{"compound": "YSiTe3", "space_group": "R-3", "method": "G₀W₀@r2SCAN", "calculated E_g (G0W0) [eV]": 2.04}
{"compound": "Pb2ZrTiO8", "space_group": "P2/c", "method": "G₀W₀@r2SCAN", "calculated E_g (G0W0) [eV]": 3.24}
{"compound": "CsLiTe", "space_group": "P4/nmm", "method": "G₀W₀@r2SCAN", "calculated E_g (G0W0) [eV]": 3.91}
{"compound": "Y3O3(OH)Se", "space_group": "R-3m", "method": "G₀W₀@r2SCAN", "calculated E_g (G0W0) [eV]": 3.99}
{"compound": "Cs2TlAlF6", "space_group": "Fm-3m", "method": "G₀W₀@r2SCAN", "calculated E_g (G0W0) [eV]": 8.97}
{"compound": "K3NaMg6Sn2O12", "space_group": "C2/m", "method": "G₀W₀@r2SCAN", "calculated E_g (G0W0) [eV]": 6.25}
{"compound": "Ga3Al2O6(AsO4)", "space_group": "R-3", "method": "G₀W₀@r2SCAN", "calculated E_g (G0W0) [eV]": 4.81}
{"compound": "Sr2(CN2)F2", "space_group": "P-3m1", "method": "G₀W₀@r2SCAN", "calculated E_g (G0W0) [eV]": 6.43}
{"compound": "Ba12TiO8(O2)6", "space_group": "P-4", "method": "G₀W₀@r2SCAN", "calculated E_g (G0W0) [eV]": 3.70}
{"compound": "GaAsO4 (gallium arsenate)", "space_group": "P2_1/c", "method": "G₀W₀@r2SCAN", "calculated E_g (G0W0) [eV]": 3.81}
{"compound": "alpha-PbO2-type germanium dioxide", "method": "G₀W₀@r2SCAN", "calculated E_g (G0W0) [eV]": 4.72, "lab value": "GeO2 (rutile, P42/mnm): band gap 4.68 eV"}
{"compound": "YSc(BO3)2", "space_group": "R-3", "method": "G₀W₀@r2SCAN", "calculated E_g (G0W0) [eV]": 8.03}